| Crystal | Case | Functional | Remark | Vertical emission energy for radiative hole capture at charge state -3 [eV] | Vertical photoionization energy for hole emission from charge state -2 [eV] |
|---|---|---|---|---|---|
| monoclinic HfO₂ | Hᵢ-Oᵢ, total spin moment of 1 μB in the -2 charge state and 0 μB in the -3 charge state, with a metastable structure in the -2 charge state | HISS | one charge is never the lowest (negative U); the pair isn't bound at some charges; the host also self-traps holes; such values missed their lab check | 1.68 | 5.59 |